At the r²SCAN level, an O atom (bonded to 1 Ga and 3 Zn; 3.40 Å from the defect) at an O vacancy (charge 0; the missing O was bonded to 4 Zn; nearest metals Zn at 1.8 Å, Zn at 1.8 Å, Zn at 1.9 Å, Zn at 3.0 Å and Ga at 3.3 Å) in amorphous ternary oxide containing gallium and zinc in a mole ratio of 1 to 1 (remark: not checked against measurements; a learned potential made the glass; with the core hole its sign may differ) shows an initial-state O 1s binding-energy shift (relative to its element's mean in the defect-free film) of 0.04 eV and an initial-state O 1s binding-energy shift (relative to the same atom without the defect) of 0.36 eV. According to r²SCAN, an O atom (bonded to 1 In and 2 Ga; to 2 In and 2 Ga without the defect; 3.39 Å from the defect) at interstitial H (charge -1; as a hydroxyl; nearest metals Ga at 2.4 Å, Zn at 2.4 Å, In at 2.5 Å, In at 2.8 Å and Ga at 3.3 Å) in amorphous InGaZnO4 (cooled at 3 K/ps) (remark: not checked against measurements; a learned potential made the glass; it may ionize in a larger cell; metals trap two of the electrons, and in HSE06 such forms are almost never as stable as charge +1; includes a lasting rearrangement of the glass; without the cell's charged background, about 0.2 eV higher per unit of positive charge; with the core hole its sign may differ) has an initial-state O 1s binding-energy shift (relative to its element's mean in the defect-free film) of -0.43 eV and an initial-state O 1s binding-energy shift (relative to the same atom without the defect) of -0.86 eV.